Simulation summary

the gas-phase silylation Ni(CH2CHCH2)2 + SiH4 → Ni(CH2CHCH2)(SiH3) + CH3CHCH2 by ωB97M-V//ωB97X-D3(BJ) (remark: not checked against measurements; the saddle lies below the separated products) -> activation enthalpy at 298 K (from separated reactants, singlet path) 59.9 kJ/mol
gas-phase protolysis Ir(acac)(CO)2 + N2H4 → Ir(NH2NH)(CO)2 + Hacac, Hacac: acetylacetone (enol), acac: acetylacetonate by PBE0-D3(BJ)//ωB97X-D3(BJ) (remark: the same calculation in ωB97M-V missed its lab check on activation energies) -> activation enthalpy at 298 K (from separated reactants, singlet path) 79.2 kJ/mol
homogeneous gas-phase protolytic reaction between ZrF4 and N2H4 producing Zr(NH2NH)F3 and HF by CCSD(T)//ωB97X-D3(BJ) (remark: the same calculation in ωB97M-V missed its lab check on activation energies; the saddle lies below the separated products; its basis overbinds saddles with such heavy atoms, so the barrier is probably too low) -> activation enthalpy at 298 K (from separated reactants, singlet path) 26.9 kJ/mol
the gas-phase reaction TaF5 + SiH4 → TaHF4 + SiH3F by r2SCAN-D4//PBE0-D3(BJ) (remark: not checked against measurements) -> activation enthalpy at 298 K (one step, from separated reactants) 69.2 kJ/mol
the gas-phase oxidative addition Ru(C2H5)Cp(CO) + CH3CH2I → Ru(C2H5)2CpI(CO) by PW6B95-D3(BJ)//ωB97X-D3(BJ) (remark: the same calculation in ωB97M-V missed its lab check on activation energies; backside and radical paths weren't searched) -> activation enthalpy at 298 K (from separated reactants, singlet path) 91.9 kJ/mol
gas-phase reaction Ru(tBu-amd)2(CO)2 + H2 → RuH(tBu-amd)(CO)2 + HtBu-amd, tBu-amd: N,N'-di-tert-butylacetamidinato by ωB97M-V//PBE0-D3(BJ) (remark: not checked against measurements; oxidative addition wasn't searched) -> activation enthalpy at 298 K (one step, from separated reactants) 146.3 kJ/mol, Gibbs energy of activation at 298 K and 1 bar (one step, from separated reactants) 182 kJ/mol, Gibbs energy of activation at 500 K and 1 bar (one step, from separated reactants) 207 kJ/mol, Gibbs energy of activation at 700 K and 1 bar (one step, from separated reactants) 232 kJ/mol
the gas-phase protolysis Ir(CH2CHCH2)(CO)3 + HCl → IrCl(CO)3 + CH3CHCH2 by r2SCAN-D4//ωB97X-D3(BJ) (remark: the same calculation in ωB97M-V missed its lab check on activation energies; part of the path wasn't followed, so the barrier may be higher) -> activation enthalpy at 298 K (from separated reactants, singlet path) 15.5 kJ/mol
gas-phase reaction SnH3(tBu) → SnH2 + isobutane by ωB97M-V//PBE0-D3(BJ) (remark: not checked against measurements; unsure, as CCSD(T) disagrees) -> activation enthalpy at 298 K (one step) 230.4 kJ/mol, Gibbs energy of activation at 298 K and 1 bar (one step) 227 kJ/mol, Gibbs energy of activation at 500 K and 1 bar (one step) 225 kJ/mol, Gibbs energy of activation at 700 K and 1 bar (one step) 223 kJ/mol
gas-phase reaction SiH3(OSiH3) → SiH2 + SiH3(OH) by r2SCAN-D4//PBE0-D3(BJ) (remark: not checked against measurements; the saddle lies below the separated products) -> activation enthalpy at 298 K (one step) 322.6 kJ/mol
gas-phase reaction Co(acac)3 + NH3 → Co(NH2)(acac)2 + Hacac, acac: acetylacetonato by ωB97M(2)//PBE0-D3(BJ) (remark: not checked against measurements; the saddle lies below the separated products; the products need a change of spin; a lower saddle may have been missed; the barrier from the reactants' complex may be much higher) -> activation enthalpy at 298 K (one step, from separated reactants) 111.5 kJ/mol
gas-phase reaction SiH3Cl → SiHCl + H2 by r2SCAN+rVV10//PBE0-D3(BJ) (remark: the same calculation in ωB97M-V missed its lab check on main-group barriers) -> activation enthalpy at 298 K (one step) 244.2 kJ/mol
the gas-phase reaction Mg(OMe)2 → MgH(OMe) + HCHO by CCSD(T)//PBE0-D3(BJ) (remark: not checked against measurements; the saddle lies below the separated products) -> activation enthalpy at 298 K (one step) 166.1 kJ/mol